{"formula": "low-cristobalite SiO2 (101) facet terminated by single silanols at 4.9/nm²", "case": "Ga atom (bonded to 3 C, and to O of the surface) of intact adsorbed GaMe3, 0.61 nm⁻² coverage", "xc": "PBEsol ΔSCF on r2SCAN+rVV10 geometries", "remark": "its lab check passed, but had no case like this; its calibration, in a metal, may not carry over", "Ga 2p3/2 BE (vs. E_vac of the adsorbate-free surface, one-point calibration to experiment) [eV]": 1121.83}